DFT results

The (110) surface of HfZrC2 (P4/mmm) (4.7 Å film) was studied in r2SCAN, where its mean distance to the nearest neighbour equals 2.204 Å, its distance between the film's outermost nuclei equals 2.245 Å and its shortest distance between two atoms equals 2.176 Å.

Bi substituting for Se (next to 3 W) in WCrSe4 (P-6m2) (1 in 16) was studied in rev-vdW-DF2 (remark: doubtful: the moment doesn't fit the electron count, so bands are partly filled on this k-mesh), where its net spin moment of the cell equals 0.734 μB and its largest spin moment on one atom equals 0.102 μB.